1. Nb2PtSe4S2 (C2/m): r²SCAN+rVV10 average Bader volume per Pt atom 19.8 Å³, average Bader volume per Nb atom 12.5 Å³, average Bader volume per Se atom 25.2 Å³, average Bader volume per S atom 22.5 Å³
2. CaSn2F6 (P-1): r²SCAN+rVV10 average Bader volume per Ca atom 11.3 Å³, average Bader volume per Sn atom 23.8 Å³, average Bader volume per F atom 14.2 Å³
3. TaNi2TeSe (Pnma): r²SCAN+rVV10 average Bader volume per Ni atom 12.2 Å³, average Bader volume per Ta atom 13.4 Å³, average Bader volume per Te atom 28.4 Å³, average Bader volume per Se atom 26.2 Å³
4. Sr2AgIn2 (Amm2): r2SCAN meta-GGA average Bader volume per Sr atom 21.5 Å³, average Bader volume per Ag atom 30.5 Å³, average Bader volume per In atom 38.9 Å³
5. La3Si4 (Immm): r2SCAN meta-GGA average Bader volume per La atom 24.4 Å³, average Bader volume per Si atom 23.7 Å³
6. Cs3Cu2CdBr9 (P-3m1): r²SCAN+U+rVV10 average Bader volume per Cs atom 35.1 Å³, average Bader volume per Cu atom 12.0 Å³, average Bader volume per Cd atom 16.6 Å³, average Bader volume per Br atom 32.7 Å³
7. RhIrPt2 (Pmm2): r2SCAN meta-GGA average Bader volume per Rh atom 13.2 Å³, average Bader volume per Ir atom 14.8 Å³, average Bader volume per Pt atom 15.2 Å³
8. VTe3 (Cmcm): r²SCAN+rVV10 average Bader volume per V atom 11.1 Å³, average Bader volume per Te atom 29.9 Å³
9. LaRuAl3 (P6_3/mmc): r2SCAN meta-GGA average Bader volume per La atom 23.8 Å³, average Bader volume per Ru atom 35.6 Å³, average Bader volume per Al atom 14.2 Å³
10. BaMg2PtIn (I4mm): r2SCAN meta-GGA average Bader volume per Ba atom 27.8 Å³, average Bader volume per Mg atom 8.9 Å³, average Bader volume per Pt atom 42.9 Å³, average Bader volume per In atom 42.7 Å³
11. Na2LiBiBr6 (R3): r²SCAN+rVV10 average Bader volume per Na atom 9.4 Å³, average Bader volume per Li atom 4.0 Å³, average Bader volume per Bi atom 21.9 Å³, average Bader volume per Br atom 41.4 Å³
12. LiCeF4 (I4_1/a): r²SCAN+U average Bader volume per Li atom 3.1 Å³, average Bader volume per Ce atom 16.8 Å³, average Bader volume per F atom 15.2 Å³